First-principles data

Within HSE06 + spin-orbit coupling, p-type carriers in Sn2PtFeNb2 in I-42d, No. 122 is found to have an absolute Seebeck coefficient S(T = 900 K) at doping level N = 1e+18 cm⁻³ of 445 μV/K, an absolute Seebeck coefficient S(T = 900 K) at doping level N = 1e+19 cm⁻³ of 579 μV/K, an absolute Seebeck coefficient S(T = 900 K) at doping level N = 1e+20 cm⁻³ of 387 μV/K and an absolute Seebeck coefficient S(T = 900 K) at doping level N = 1e+21 cm⁻³ of 197 μV/K.
SnCs2Se3 in C2/m, No. 12 was studied in HSE06, where its electronic part of the relative permittivity (ε_el) equals 3.93, its index of refraction (n) equals 1.98, its birefringence magnitude equals 0.144, its normal-incidence reflectivity from ε_∞ equals 0.109 and its electronic polarisability equals 27.8 Å³ per formula unit.
Sn2TiBa3O9 in P-3m1, No. 164 was studied in r²SCAN, where its static dielectric constant equals 29.0.
V2SnO6 in P-31m, No. 162 was studied in r²SCAN (remark: In frozen waves, with the same functional and other k-points, the mode nearest to the one at 206 cm⁻¹ lies at 191, so that frequency is doubtful), where its Δa/a_0 in percent at a ΔV/V_0 of 1% equals 0.29 and its Δc/c (%) per 1% ΔV/V equals 0.41.
Within r2SCAN+rVV10, P2TeO7 in P-1, No. 2 (at 300 K) is found to have a frequency below which phonons contribute 50% of κ_L of 54 cm^-1 and a frequency below which phonons contribute 90% of κ_L of 246 cm^-1.
SmCsSiS4 in P212121, No. 19 was studied in r2SCAN and r2SCAN+rVV10 (remark: signs depend on the cell's orientation), where its lattice contribution to the linear electro-optic coefficient r52 equals 0.52 pm/V, its lattice contribution to the linear electro-optic coefficient r41 equals 0.13 pm/V and its lattice contribution to the linear electro-optic coefficient r63 equals 0.14 pm/V.
ZrPd2O6 in P-31m, No. 162 was studied in r²SCAN, where its electronic part of the relative permittivity (ε_el) equals 8.74, its ionic dielectric constant equals 14.2, its index of refraction (n) equals 2.96, its birefringence magnitude equals 0.305, its normal-incidence reflectivity from ε_∞ equals 0.244 and its electronic polarisability equals 17.5 Å³ per formula unit.
Within r²SCAN, BaCu2O3 in Cmmm (at 600 K) is found to have a frequency below which phonons contribute 50% of κ_L in 100 nm grains of 81 cm^-1 and a frequency below which phonons contribute 90% of κ_L in 100 nm grains of 264 cm^-1.